First-principles data

Task: estimate the r²SCAN result for tetragonal FeGa₂NiPt₄ in P4/mmm.
Answer: magnetisation μ_0M 0.27 T and spin polarization at E_F 35 %

Q: What does r2SCAN+rVV10 give for orthorhombic SSbY₃ in Cmcm?
A: The magnetisation μ_0M is 0.043 T and the spin polarization at E_F is 24 %.

Q: What does r²SCAN give for triclinic AgLa₂O₆Pd in P1̄?
A: The magnetisation μ_0M is 0.086 T.

Q: What does r2SCAN+rVV10 give for tetragonal HIPu in P4/nmm?
A: The magnetisation μ_0M is 1.04 T and the spin polarization at E_F is 100 %.

Task: estimate the r²SCAN result for hexagonal AlGdZn in P6₃/mmc.
Answer: magnetisation μ_0M 1.41 T and spin polarization at E_F -2 %

Q: What does r²SCAN give for rhombohedral AmNa₈O₁₈Si₆ in R3̄m?
A: The magnetisation μ_0M is 0.14 T.

Q: What does r²SCAN give for tetragonal Al₂FeMnRh₄ in P4/mmm?
A: The magnetisation μ_0M is 0.98 T and the spin polarization at E_F is 56 %.

Task: estimate the r²SCAN result for cubic CaCuNi₄ in F4̄3m.
Answer: magnetisation μ_0M 0.27 T and spin polarization at E_F -38 %

Task: estimate the r²SCAN result for CoAl2 in I4/mmm.
Answer: magnetisation μ_0M 0.30 T and spin polarization at E_F 1 %

Task: estimate the r2SCAN+rVV10 result for tetragonal Ce₅NaTe₈ in I4̄.
Answer: magnetisation μ_0M 0.026 T

Task: estimate the r2SCAN+U result for orthorhombic lithium hypomanganate in Pmn2₁.
Answer: magnetisation μ_0M 0.28 T

Task: estimate the r²SCAN result for L12 InLa₃.
Answer: magnetisation μ_0M 0.083 T and spin polarization at E_F 16 %